Calculated properties

Task: estimate the HSE06 result for a defect pair of a substitutional In impurity at the Hf site and Li in an interstitial position in m-hafnium(IV) oxide (charge +1, spin 1/2, about C1 symmetry, nucleus: O with 3 Hf at 2.13 to 2.16 Å and 1 O at 2.33 Å, with the most spin).
Answer: ¹⁷O Fermi contact term -53.7 MHz, uniaxial hyperfine constant b of the oxygen-17 nucleus (A∥ = a + 2b) -77.8 MHz, oxygen-17 quadrupole coupling constant (QCC) -8.11 MHz, quadrupole asymmetry parameter 0.22, site spin magnetisation (Voronoi-cell integration) 0.486 electrons and s-projected spin magnetization within the atom's PAW sphere 0.010 electrons

Task: estimate the HSE06 result for Ge on Ga's site next to interstitial N in wurtzite GaN (P63mc) (in its lowest form at each charge) (remark: the pair may not be bound; not checked against measurements).
Answer: (+2/+1) charge transition level above the VBM 1.14 eV, d(E_T − E_V)/dp, +2/+1 level -11 meV/GPa and pressure coefficient of the (+2/+1) transition level relative to the conduction band, as depth below the CBM 49 meV/GPa

Task: estimate the HSE06 ΔSCF on r²SCAN+rVV10 geometries result for a Zn atom (in CH3Zn; bonded to C, and to 2 O of the surface) of the adsorbed product of the step O-H* + ZnMe2 → O-ZnMe* + CH4 on hydroxylated wurtzite ZnO(0001), with 5.6 bridging OH per nm² (coverage 0.92 per nm²) (remark: not checked against measurements; the slab has an unscreened polarization field; the product may have lower forms).
Answer: core-level Zn 2p3/2 binding-energy shift (relative to Zn bonded to 2 C in gaseous ZnMe2) -3.77 eV

Task: estimate the r²SCAN+rVV10 result for the reaction HCl(g) → Cl(surface) + 1/2 H2(g) on initially bare 4H-SiC(11-20), after adsorbing 7.5 Cl per nm² (1.07 nm² cell) (remark: this method missed its lab check on metals).
Answer: coverage-averaged reaction energy, 0 → this coverage -1.46 eV

Q: What does PW6B95-D3(BJ)//ωB97X-D3(BJ) give for the bimolecular gas-phase exchange PtF6 + SiH(CH3)3 → PtHF5 + SiF(CH3)3 (remark: not checked against measurements; a species has a lower, rearranged form; strong spin-orbit coupling is left out)?
A: The 298 K reaction enthalpy is -255.0 kJ mol⁻¹.

Q: What does r2SCAN give for O interstitial adjacent to the As-terminated In0.5Ga0.5As(001)/Al2O3 interface (8.6 Å into the In0.5Ga0.5As from interface 1, the upper As-terminated (001) face of In0.5Ga0.5As against Al2O3, bonded to 1 As + 1 Ga at charge 0, bonded to 2 Ga + 2 In at charge -2, Fermi level at the VBM of In0.5Ga0.5As, against O2 molecules) (remark: one site in one model; its depth differs with its charge; not checked against measurements)?
A: The E^f (q = -2) is 0.29 eV.

Task: estimate the HSE06 on r²SCAN geometries result for a Ga atom (bonded to 4 O; to 5 O without the defect; 3.76 Å from the defect) at an O vacancy holding two H (charge 0; as two H on metals; the missing O was bonded to 3 Ga; nearest metals Ga at 1.7 Å, Ga at 1.9 Å, Ga at 2.0 Å, Ga at 3.2 Å and Zn at 3.2 Å) in Ga-Zn-O in the amorphous phase (Ga:Zn at. ratio 5:1) (remark: such values missed their lab check; a learned potential made the glass; includes a lasting rearrangement of the glass).
Answer: ⁷¹Ga C_Q 13.8 MHz

Q: What does ωB97M-V/SMD//B3LYP-D4 give for the cleavage of the Si–O bond by aqueous H2F3⁻ in the SiF3-OSiH3 cluster model of SiO2 (3 further explicit waters, etchant at 1 mol/L, associative path) (remark: this method missed its lab check)?
A: The gas-phase electronic term ΔE‡_gas of the Gibbs energy of activation at 25 °C is 17.0 kJ mol⁻¹, the continuum solvation contribution to the Gibbs energy of activation at 25 °C is 15.2 kJ mol⁻¹, the zero-point energy contribution to the Gibbs free energy of activation at 25 °C is -2.9 kJ mol⁻¹, the finite-temperature enthalpy correction to the Gibbs free energy barrier (without ZPVE) at 25 °C is 1.3 kJ mol⁻¹ and the entropic component of the activation free energy (−TΔS, 25 °C) is -5.4 kJ mol⁻¹.

Task: estimate the PBEsol result for gallium atoms randomly occupying rhodium lattice sites in elemental rhodium (Fm-3m, cubic) (2.9 per 100 lattice sites).
Answer: typical Ga–Ga nearest-neighbor distance 4.16 Å, typical nearest-neighbor distance from Ga to Rh 2.65 Å and typical Rh–Rh nearest-neighbor distance 2.66 Å

Q: What does rev-vdW-DF2 give for SiH2I on the Si-terminated (10-12) surface of TaSi2 precovered with 17.7 Ta/nm² (1.53 nm² cell) (remark: a bond is so stretched that an adsorbate may be little more than its pieces; an adsorbed state may be short-lived; the layer has a lower arrangement that the search missed)?
A: The total net Bader charge summed over the adsorbate atoms is -1.24 e, the work function change upon adsorption, ΔΦ is 0.39 eV and the maximum harmonic vibrational wavenumber of the adsorbate is 1287 cm-1.

Q: What does r²SCAN on r²SCAN+rVV10 geometries give for the reaction Ga-O + HCl → Ga-Cl + H-O of one molecule with one Ga-O bond in amorphous Ga2O3 (at one 1.85 Å bond picked as typical, with the attacked Ga bonded to 4 O, and the leaving O to 3 Ga at angles of 113° and 130° to the bond) (remark: the same calculation in r2SCAN+rVV10 missed its lab check on reaction energies; a learned potential made the glass; other bonds change too; the search is unsure in glasses with a metal; the molecule falls apart with no barrier; the attacked bond doesn't fully break; includes a lasting rearrangement of the glass)?
A: The ΔE_rxn (vs. free molecule + empty glass, negative = favourable) is 0.67 eV.

Q: What does HSE06 give for a substitutional Mo impurity at the Ga site in zinc blende gallium monophosphide (F-43m, cubic) (in its lowest form at each charge) (remark: not checked against measurements)?
A: The relaxation volume ΔV_rel of the 0 charge state is 2.0 Å³, the minimum dE_f/dε over defect orientations for biaxial tensile strain in the (001) plane, charge state 0 is -21 meV/%, the largest (most positive or least negative) strain derivative of the formation energy among defect orientations, (001) biaxial tension, q = 0 is 4 meV/%, the rate of change of the formation energy with uniaxial-stress tensile strain along [110], q = 0, lowest value over orientations is -10 meV/% and the strain derivative of the defect formation energy for uniaxial stress along [110] (tensile strain positive), charge state 0, maximum over defect orientations is 2 meV/%.

Task: estimate the r²SCAN ΔSCF on r²SCAN+rVV10 geometries result for a Ta atom (in C8H24N4Ta; bonded to 4 N, and to 3 O of the surface) of the adsorbed product of the step Ta(NMe2)5 → Ta(NMe2)4* + NMe2* on clean anatase-TiO2(101) slab (coverage 0.86 per nm²) (remark: not checked against measurements; the product may have lower forms; less sure for a transition metal in a compound).
Answer: ΔBE of Ta 4f7/2 vs. 5-fold N-coordinated Ta in gas-phase Ta(N(CH3)2)5 2.18 eV, initial-state part of the Ta 4f7/2 shift (relative to Ta bonded to 5 N in gaseous Ta(NMe2)5) 3.30 eV and final-state (screening) part of the Ta 4f7/2 shift (relative to Ta bonded to 5 N in gaseous Ta(NMe2)5) -1.12 eV

Task: estimate the optB88-vdW//rev-vdW-DF2 result for c-[CCHCHCH(O)CHCH]* + O* → c-[CCCHCH(O)CHCH]* + OH* on Ir(100) (remark: not checked against measurements).
Answer: reaction energy with each species adsorbed separately -0.02 eV

Task: estimate the RPBE on rescaled r²SCAN geometries result for a suspended (112)-oriented film, 1.37 nm in thickness, of titanium trialuminide (I4/mmm, tetragonal) (D022 structure, 6 atomic layers, 300 K, current along [11-1]) (remark: not checked against measurements; functionals differ widely on its moments).
Answer: G_ball/W 6.74 G₀/nm, conductance per unit cross-section in the ballistic limit 0.376 ×10¹⁵ S/m², ratio of ballistic conductance per cross-sectional area to that of the bulk 0.747 and fraction of bulk conductivity at the same constant scattering time 0.459

Task: estimate the ωB97X-D3(BJ) result for the protolysis reaction TaBr5(g) + CH3CH(CH3)OH(g) → Ta(CH3CH(CH3)O)Br4(g) + HBr(g).
Answer: ΔS‡(298 K, 1 bar) relative to separated reactants on the singlet surface -177.7 J/(mol K) and ΔE_ZPE (singlet TS minus separated reactants) -11.4 kJ mol⁻¹

Q: What does HSE06-D3(BJ)//r²SCAN+rVV10 give for the etch step (*O)SiF3 + H(g) → *OH + SiF3(g) (H• breaking the last Si-O back bond, from the O side; once the site has reacted with 1 HF) on α-quartz SiO2(0001) slab at a geminal hydroxyl coverage of 9.7 OH/nm² (1.44 nm² cell) (remark: not checked against measurements)?
A: The energy of reaction for infinitely separated reactants and products is 0.71 eV.

Task: estimate the RPBE on r²SCAN geometries result for Cd migration by the vacancy mechanism in TaC (Fm-3m) (on C's site, paired with a vacancy of C, rich limits set by the pure elements or spontaneous vacancies, ignoring other compounds) (remark: the same calculation in r2SCAN missed its lab check; diffusion in real samples may be far faster).
Answer: Q with thermal equilibrium vacancies (Ta-rich limit) 2.80 eV and Q with thermal equilibrium vacancies (C-rich limit) 3.22 eV

Task: estimate the r²SCAN on r²SCAN+rVV10 geometries result for a freestanding (-111)-oriented monoclinic ZrO2 (P21/c) thin film with a thickness of 6 cation layers (bare, doped with 2 N for O and 1 O vacancy per 44 Å² cell, dopants in the second cation layer) (remark: the same calculation in r2SCAN+rVV10 missed its lab check; includes a move of the O vacancy to the surface).
Answer: segregation energy relative to the middle of the film (negative if favorable) -0.438 eV per N

Task: estimate the ωB97M-V/SMD//B3LYP-D4 result for the aqueous cleavage of the Si-O bond of Si(OH)2-O in the ring Si(OH)2O(SiH2O) (a cluster model of strained SiO2) by OH⁻ with N(CH3)4⁺ (3 further explicit waters, etchant at 1 mol/L, its parts already together, associative path) (remark: this method missed its lab check).
Answer: G(reactant complex) − G(separated reactants) at 25 °C -35.3 kJ mol⁻¹, Gibbs energy change at 25 °C on going from the separated reactants to transition state 1 (Si-O formation accompanied by 2 H transfers) 2.0 kJ mol⁻¹, Gibbs energy of the addition intermediate at 25 °C measured from the isolated reactants -59.0 kJ mol⁻¹, ΔG of TS2 vs. separated reactants (Si–O cleavage, 25 °C) -50.7 kJ mol⁻¹ and ΔG of the product complex vs. separated reactants (25 °C) -124.3 kJ mol⁻¹

Q: What does TASK give for oxygen interstitial close to the amorphous HfO2/amorphous SiO2 interface (1.3 Å into the amorphous HfO2 from interface 1, bonded to 3 Hf at charge +1, bonded to 1 Hf + 1 Si at charge -2) (remark: one site in one model; shallow levels aren't counted; includes a wider rearrangement of the stack; the defect moves or rebonds away from this site; its depth differs with its charge)?
A: The stable charge state at the VBM of amorphous HfO2 is 0.00 e and the stable charge state with the Fermi level at the conduction band minimum of a-HfO2 is -2 e.

Q: What does RPBE//rev-vdW-DF2 give for the reaction Zr(N(CH3)2)4(g) → Zr(s) + 4 CH3NCH2(g) + 2 H2(g) (remark: this method missed its lab check, putting depositions too far uphill)?
A: The electronic reaction energy ΔE_r is 5.65 eV, the reaction free energy ΔG(T = 200 °C, p_i = 1 bar for each gas) is 1.64 eV, the reaction free energy ΔG(T = 300 °C, p_i = 1 bar for each gas) is 0.95 eV and the reaction free energy ΔG(T = 400 °C, p_i = 1 bar for each gas) is 0.25 eV.

Q: What does RPBE on r²SCAN geometries give for a substitutional Sb impurity at the Nb site in niobium diboride (P6/mmm, hexagonal) (remark: not checked against measurements)?
A: The heat of solution of antimony (references: bulk Sb and bulk Nb) is 7.24 eV.

Task: estimate the harmonic transition-state theory on r²SCAN+rVV10//rev-vdW-DF2 result for the reaction Cu(P(CH3)3)(Cp)* → Cu(P(CH3)3)* + (Cp)* on Al-terminated θ-CuAl2(001) precovered with 6.6 CH3 per nm² (1.83 nm² cell) (remark: the same calculation in rev-vdW-DF2 missed its lab check on clean surfaces' barriers; the saddle has no imaginary mode on a rigid slab; the surface itself rearranges; the layer rearranges into a higher form than its reference, and a lower one may exist; may be too fast, as any rise to the separated fragments isn't counted).
Answer: log10(s_r) at 300 °C, with s_r the reactive sticking coefficient without blocking by the layer -4.2

Q: What does binary-encounter-Bethe (BEB) theory on G0W0 levels//ωB97X-D3(BJ) give for gaseous GeF4(OMe2) (name: (dimethyl ether)tetrafluorogermanium) (remark: not checked against measurements)?
A: The total electron-impact ionization cross section Q_ion(200 eV) is 12.6 Å², the total electron-impact ionization cross section Q_ion(500 eV) is 8.04 Å² and the total electron-impact ionization cross section Q_ion(1000 eV) is 5.04 Å².

Q: What does transition-state theory on rev-vdW-DF2//r²SCAN+rVV10 give for the ligand transfer F* + SiFCl3 → Cl* + SiF2Cl2, which hands Cl to a top Zr atom (originally bonded to 6 F) on β-ZrF4 (100) facet (1.54 nm² cell) (remark: r2SCAN+rVV10 missed its lab check on barriers)?
A: The log10 of the rate per empty site in s⁻¹ for gas-phase reactant at 1 Torr crossing the barrier at 150 °C is -6.9, the log10 of the rate per empty site in s⁻¹ for gas-phase reactant at 1 Torr crossing the barrier at 250 °C is -5.6, the log10 of the rate per empty site in s⁻¹ for gas-phase reactant at 1 Torr crossing the barrier at 350 °C is -4.7, the base-10 logarithm of the forward rate constant in s⁻¹ at 150 °C, with the adsorbed state as the initial state is 0.0, the base-10 logarithm of the forward rate constant in s⁻¹ at 250 °C, with the adsorbed state as the initial state is 2.2 and the base-10 logarithm of the forward rate constant in s⁻¹ at 350 °C, with the adsorbed state as the initial state is 3.8.

Q: What does r²SCAN+rVV10 give for the removal of one surface atom as SiS(g) on initially bare Si(100), with buckled dimers (p(2×2)), after adsorbing 6.8 S per nm² (1.18 nm² cell) (remark: not checked against measurements; a rebuilt layer, which a real surface needn't reach; an upper bound)?
A: The E_removal (easiest site found, any ligands from the surface) is 4.31 eV.

Task: estimate the r2SCAN result for F_O in amorphous In-Ga oxide (In:Ga = 2:1) (at an O site originally bonded to In at 2.12 Å, In at 2.15 Å, In at 2.24 Å, In at 2.26 Å) (remark: a learned potential made the glass; not checked against measurements; one site in one model; it settled at another place or with other bonds; includes a lasting rearrangement of the glass).
Answer: Fermi level, counted upwards from the conduction band minimum, at which the ion takes two electrons and parts into a neutral O vacancy and a distant ion (charge +1) 1.27 eV

Task: estimate the binary-encounter-Bethe (BEB) theory on G0W0 levels//ωB97X-D3(BJ) result for gaseous CoBr(CO)2 (name: bromodicarbonylcobalt) (remark: not checked against measurements).
Answer: total electron-impact ionization cross section Q_ion(10 eV) 0.208 Å², total electron-impact ionization cross section Q_ion(12 eV) 1.08 Å², total electron-impact ionization cross section Q_ion(15 eV) 2.47 Å², total electron-impact ionization cross section Q_ion(20 eV) 4.73 Å², total electron-impact ionization cross section Q_ion(30 eV) 8.62 Å² and total electron-impact ionization cross section Q_ion(50 eV) 12.2 Å²

Q: What does RPBE//rev-vdW-DF2 give for the reaction chd* → cyclo[CH2CHCHCHCHCH]* + H* on Ru(0001) precovered with 1.9 chd per nm² (1.59 nm² cell, chd: 1,3-cyclohexadiene) (remark: the clean surface's cell may differ in width)?
A: The ΔE_a,app (covered − clean), with gas-phase reference states is 0.89 eV.

Task: estimate the r²SCAN+rVV10 result for an individual Si atom on the (0001) surface of Zn.
Answer: minimum adatom–Zn distance at the TS of the lowest-barrier hop 2.39 Å, height above the topmost atom of the clean surface at the saddle point of the lowest-barrier hop 1.82 Å, net Bader charge at the saddle point of the lowest-energy hopping path -0.14 e and abs(m_s) of the adatom from Hirshfeld partitioning, saddle point of the lowest-barrier hop 0.00 μB

Q: What does PBEsol on r²SCAN geometries give for an extra Ti atom in amorphous Ni60Nb40 (relaxed from the largest voids, mean over sites) (remark: the same calculation in r2SCAN missed its lab check; a learned potential made the glass; single hops understate the barrier to diffusion)?
A: The lowest single-hop migration barrier is 1.29 eV.